Simulation summary

We ran DFT (PBEsol) on Cd(Au) in L12-ordered Au₃Cu (sublattice concentration 1/24) and found that its substitution energy E_sub is -0.25 eV. We ran PBEsol+D3(BJ) on Te(As) in Cd₂Ge₂P₃As (C2) (sublattice concentration 1/4) (remark: doubtful: it includes the strain energy of another functional's geometry) and found that its substitution energy E_sub is 0.76 eV. When the (010) surface plane of Sc₃GaN₄ (C2/m) (7.8 Å thick layer) is calculated with HSE06 hybrid DFT, the theoretical lowest direct bandgap is 1.809 eV. When BaPdO₃ (P6₃mc) is calculated with r2SCAN meta-GGA, the G_H is 26.66 GPa, the E_Hill is 70.92 GPa, the elastic stiffness constant C11 is 124.2 GPa, the elastic stiffness constant C12 is 43.36 GPa, the elastic stiffness constant C13 is 25.71 GPa and the elastic stiffness constant C33 is 194.9 GPa. We ran r2SCAN meta-GGA on Ga substituting for Si (site 1 of 2) in PdSi3P4 (I-42m) (1 in 12) and found that its lattice constant a is 5.242 Å, its c is 10.68 Å, its doped-site bond distance d_avg, averaged over the 4 nearest neighbours is 2.324 Å and its ΔV/V (per-atom volumes) is 0.832 %. We ran DFT (PBEsol) on Au8Ga2Sb (C2/m) and found that its ΔH_f is -0.06 eV/atom. We ran HSE06 hybrid DFT on neutral P(In) in InAl₃PAs₃ (Pmm2) (32-atom host supercell) and found that its mean radial displacement of the defect's first coordination shell (positive outward) is -0.081 Å and its greatest distance moved by any host atom is 0.112 Å. We ran DFT (PBEsol) on the (001) surface plane of RuAl₂ (I4/mmm) (4.2 Å thick layer) and found that its work function is 3.46 eV. When Li substituting for Cu (site 3 of 3) in Sr2LaCu9 (C2/m) (1 in 27) is calculated with WC, the density of states N(E) averaged over approximately E_F ± 0.4 eV is 0.531 states/eV per atom. When Heusler MgNi₂In (Fm3̄m) is calculated with MGGAC, the density of states N(E) averaged over approximately E_F ± 0.2 eV is 0.582 states/eV per atom and the average band velocity magnitude at E_F is 5.839 10⁵ m/s. When a (001) film of thorium nitride (thickness t ≈ 13 Å) is calculated with DFT (PBEsol), the lattice constant a is 3.623 Å, the average nearest-neighbour interatomic distance is 2.494 Å and the distance between the outermost atomic planes is 10.17 Å. When Pr₂Pt₂In (P4/mbm) is calculated with PET-OMat-S (machine-learned potential) (remark: without LO-TO splitting), the highest-frequency Γ mode without LO–TO splitting is 150 cm-1. When Cu₂Ga₂SeTe₃ (Cm) is calculated with MACE-MPA-0 (machine-learned potential), the atomic volume is 27.0 Å³/atom. When the (010) surface of Hf3Ti2TaN6 (C2/m) (14.0 Å film) is calculated with DFT (PBEsol), the theoretical electronic band gap is 0.00 eV. When HgZnSeTe (P3m1) is calculated with SevenNet-0 (machine-learned potential), the atomic volume is 30.1 Å³/atom. We ran HSE06 hybrid DFT on the (11-20) surface of Cr3N (P6322) (9.2 Å film) and found that its theoretical electronic band gap is 0.00 eV. When the (100) surface plane of Mo₂RuNi (I4/mmm) (7.6 Å thick layer) is calculated with r2SCAN meta-GGA, the work function is 4.45 eV. We ran HSE06 hybrid DFT on the (101) surface plane of Sc₃Pt₂In (P4/mmm) (12.6 Å thick layer) and found that its work function is 3.76 eV. When FeCo₃N (R3̄m) is calculated with DFT (PBEsol), the theoretical electronic band gap is 0.00 eV. We ran HSE12s on the (110) surface of Rb2AgRhCl6 (Fm-3m) (10.5 Å film) and found that its theoretical lowest direct bandgap is 2.184 eV. When Ti4Ru (R-3m) is calculated with PET-OMat-S (machine-learned potential), the elastic stiffness constant C44 is 49.85 GPa, the Poisson's ratio ν_H in the Hill approximation is 0.316, the longitudinal acoustic velocity (polycrystalline average) is 5.832 km/s, the S-wave velocity of the polycrystalline material is 3.025 km/s and the Debye temperature from elastic constants is 399.2 K. We ran DFT (PBEsol) on ZrPtNi₂Pd₂ (Imm2) and found that its ΔH_f is -0.47 eV/atom. When VMnGa (I4mm) is calculated with r2SCAN meta-GGA, the lattice constant a is 2.967 Å and the c is 8.519 Å. When Bi(Sb) (4-fold site) in LaCu₂Sb₂ (Cmme) (sublattice concentration 1/12) is calculated with r2SCAN meta-GGA, the lattice constant a is 6.597 Å, the unit-cell edge length b is 6.627 Å, the c is 10.12 Å, the doped-site bond distance d_avg, averaged over the 4 nearest neighbours is 2.745 Å and the ΔV/V (per-atom volumes) is 0.732 %. When MgScRhPt (P4̄2m) is calculated with HSE06 hybrid DFT, the theoretical electronic band gap is 0.00 eV. When Al substituting for Ga (next to 6 Ga, 3 Nb and 3 V) in Nb3VGa2C2 (P3m1) (1 in 8) is calculated with r2SCAN+SOC (remark: doubtful: it includes the strain energy of another functional's geometry), the substitution energy E_sub is 0.11 eV. We ran r2SCAN meta-GGA on the (110) surface plane of HfGe (Cmcm) (10.4 Å thick layer) and found that its surface formation energy is 2.18 J m⁻². When neutral V(Te) (site 6 of 6) in Mg₂Zn₅STe₆ (R3m) (42-atom host supercell) is calculated with DFT-LDA (remark: doubtful: the cells may differ in a second way, such as a distortion that only some of them made, so their differences needn't come from the stated change), the theoretical maximum gap around the Fermi energy is 1.006 eV and the theoretical energy separation between the highest filled and lowest empty states is 1.006 eV. When the (0001) surface of Mn2Fe4Ni (R-3m) (13.9 Å film) is calculated with r2SCAN meta-GGA, the net spin moment is 2.55 μB/atom. When Pt₃In₂Sb (Cmcm) is calculated with HSE06 hybrid DFT, the density of states N(E) averaged over approximately E_F ± 0.4 eV is 0.310 states/eV per atom. When a sheet of Hf₂ZrTiSe₈ (P2) (2 layers thick) is calculated with rev-vdW-DF2, the CBM depth below vacuum is 5.46 eV. When the (110) surface of ScBiSe (P4/nmm) (8.1 Å film) is calculated with DFT (PBEsol), the density of states N(E) averaged over approximately E_F ± 0.2 eV is 0.659 states/eV per atom.